Calculated properties

DFT (PBE) run on Ge2N2O (Cmc2_1) finished: hole mass (harmonic mean over directions) = 1.549 m_e
r2SCAN+D4 run on GaAlSb2 (P3m1) finished: volume = 29 Å³/atom
SevenNet-0 (machine-learned potential) run on ordered Zn2Ge0.5Si0.5O4 (P3m1) finished: elastic constant C11 = 116.9 GPa, elastic constant C12 = 119.0 GPa, elastic constant C13 = 82.87 GPa, elastic constant C33 = 282.9 GPa, elastic constant C44 = 36.25 GPa
MS2 run on Sb2Se3, two-dimensional crystal finished: electron affinity = 4.9 eV